Simulation summary

We ran r2SCAN + T-matrix and Boltzmann transport on the La_Si defect in 3C-silicon carbide (charge -1, no free-carrier scattering, 1e20 defects/cm³) (remark: this method missed its lab check on dopants that give free carriers; the defect's scattering is probably a little low) and found that its mean phonon-defect scattering rate from the force-constant change alone (2 THz) is 0.69 ns⁻¹, its mean phonon-defect scattering rate from the force-constant change alone (3 THz) is 4.5 ns⁻¹, its mean phonon-defect scattering rate from the force-constant change alone (4 THz) is 26 ns⁻¹, its mean phonon-defect scattering rate from the force-constant change alone (6 THz) is 370 ns⁻¹, its mean phonon-defect scattering rate from the force-constant change alone (8 THz) is 150 ns⁻¹ and its mean phonon-defect scattering rate from the force-constant change alone (12 THz) is 54 ns⁻¹.